Simulation summary

Formula  Case  Theory  Remark  Enthalpy at 298 K relative to the separated reactants [kJ/mol]
product complex of the gas-phase oxygen transfer Rh(acac)(cod) + N2O → RhO(acac)(cod) + N2  singlet; acac: acetylacetonate, cod: 1,5-cyclooctadiene  PW6B95-D3(BJ)//ωB97X-D3(BJ)  not checked against measurements; spin-contaminated  56.0
encounter complex in the gas-phase protolytic reaction of BBr2OCH3 with CH3OH yielding BBr(OCH3)2 and HBr  spin multiplicity 1  PBE0-D3(BJ)//ωB97X-D3(BJ)  not checked against measurements  -31.3
product complex of the gas-phase protolysis Rh(cod)Cp + HBr → Rh(cod)Br + CpH  singlet; cod: 1,5-cyclooctadiene  r²SCAN-D4//ωB97X-D3(BJ)  not checked against measurements  -26.5
the reactant complex of the gas-phase protolysis MoO(CH3O)Cl3 + CH3OH → MoO(CH3O)2Cl2 + HCl  singlet  r²SCAN-D4//ωB97X-D3(BJ)  not checked against measurements  -60.4
reactant complex of the gas-phase reaction Hf(MeCp)2(CH3)2 + SiF(OH)(OSiH3)2 → Hf(OSiF(OSiH3)2)(MeCp)(CH3)2 + MeCpH  singlet; second reactant: a molecular model of a silanol beside a fluoride; surface modeled: silica; MeCpH: 1-methylcyclopentadiene  PW6B95-D3(BJ)//ωB97X-D3(BJ)  not checked against measurements  -35.5
the reactant complex of the gas-phase protolysis CuI + (CH3)3CNH2 → Cu((CH3)3CNH) + HI  singlet  r²SCAN-D4//ωB97X-D3(BJ)  not checked against measurements  -187.9
the product complex of the gas-phase ligand exchange TaH2Br3 + AlH3 → TaH3Br2 + AlH2Br  singlet  PBE0-D3(BJ)//ωB97X-D3(BJ)  not checked against measurements  -173.4
reactant complex of the gas-phase reaction Ru(cymene) + C6H5OH → RuH(OC6H5)(cymene)  triplet; second reactant: a molecular model of a phenolic hydroxyl; surface modeled: an oxidised carbon mask, or a resist; cymene: p-cymene  PW6B95-D3(BJ)//ωB97X-D3(BJ) (ωB97X-V for some structures)  not checked against measurements  -109.7
the reactant complex of the gas-phase protolysis Ru(NH2)2Cl2 + NH3 → Ru(NH2)3Cl + HCl  singlet  PW6B95-D3(BJ)//ωB97X-D3(BJ)  not checked against measurements  -125.1
intermediate of the gas-phase ligand exchange Ti(N(CH3)2)3Cp + AlH3 → TiH(N(CH3)2)3 + AlH2Cp  in the singlet state, with the new bonds and those yet to be cleaved  PBE0-D3(BJ)//ωB97X-D3(BJ)  not checked against measurements  -31.8
reactant complex of the gas-phase protolysis Ta((CH3)3CN)(N(CH3)2)3 + (CH3)3CNH2 → Ta((CH3)3CNH)((CH3)3CN)(N(CH3)2)2 + HN(CH3)2  spin multiplicity 1  r²SCAN-D4//ωB97X-D3(BJ)  not checked against measurements  -36.9
product complex of the vapor-phase ligand redistribution HfH2(CH3O)2 + SiH4 → HfH3(CH3O) + SiH3OCH3  spin multiplicity 1  PW6B95-D3(BJ)//ωB97X-D3(BJ)  not checked against measurements  38.0
product complex of the gas-phase ligand exchange NiH(tmeda)Cl + SiH4 → NiH2(tmeda) + SiH3Cl  triplet; tmeda: tetramethylethylenediamine  ωB97M-V//ωB97X-D3(BJ) (ωB97X-V for some structures)  not checked against measurements; a ground state's spin is unsure  59.9
product complex of the gas-phase abstraction Ti(N(CH3)2)2Cl2 + O → Ti(CH3NCH2)(N(CH3)2)Cl2 + OH  triplet spin state  r²SCAN-D4//ωB97X-D3(BJ)  not checked against measurements  -334.5
the product complex of the gas-phase protolysis Ta((CH3)3CN)(N(CH3)2)3 + CH3OH → Ta((CH3)3CN)(N(CH3)2)2(CH3O) + HN(CH3)2  singlet  PBE0-D3(BJ)//ωB97X-D3(BJ)  not checked against measurements  -105.9
encounter complex in the gas-phase protolytic reaction of Ti(OH)3Cl with H2O yielding Ti(OH)4 and HCl  spin multiplicity 1  PBE0-D3(BJ)//ωB97X-D3(BJ)  not checked against measurements  -33.7
encounter complex in the gas-phase protolytic reaction of MoO(NH2)2Cl2 with NH3 yielding MoO(NH2)3Cl and HCl  spin multiplicity 1  r²SCAN-D4//ωB97X-D3(BJ)  not checked against measurements  -62.1
an intermediate of the gas-phase ligand exchange Ta((CH3)3CN)(N(CH3)2)3 + Al(CH3)2Cl → Ta((CH3)3CN)(N(CH3)2)2Cl + Al(N(CH3)2)(CH3)2  singlet, with both the old and the new bonds  r²SCAN-D4//ωB97X-D3(BJ)  not checked against measurements  -142.7
encounter complex in the gas-phase protolytic reaction of Al(C2H5)3 with PH3 yielding Al(C2H5)2(PH2) and C2H6  spin multiplicity 1  PBE0-D3(BJ)//ωB97X-D3(BJ)  not checked against measurements  -52.1
reactant-side complex (gas-phase ligand exchange, TiHCl3 + AlH3 → TiH2Cl2 + AlH2Cl)  spin multiplicity 1  ωB97M-V//ωB97X-D3(BJ)  not checked against measurements  -107.5
reactant complex of the gas-phase ligand exchange Co(tmeda)Cl2 + Al(C2H5)3 → Co(tmeda)(C2H5)Cl + Al(C2H5)2Cl  quartet; tmeda: tetramethylethylenediamine  PBE0-D3(BJ)//ωB97X-D3(BJ)  not checked against measurements  -80.6
encounter complex in the gas-phase protolytic reaction of SiCl(CH3)(OH)2 with H2O yielding SiCl(OH)3 and CH4  spin multiplicity 1  PBE0-D3(BJ)//ωB97X-D3(BJ)  not checked against measurements  -28.6
reactant-side complex (gas-phase ligand exchange, TaH3(CH3O)2 + BH3 → TaH4(CH3O) + BH2OCH3)  spin multiplicity 1  PBE0-D3(BJ)//ωB97X-D3(BJ)  not checked against measurements  -184.7
the product complex of the gas-phase protolysis InCl2I + HI → InClI2 + HCl  singlet  r²SCAN-D4//ωB97X-D3(BJ)  not checked against measurements  -56.7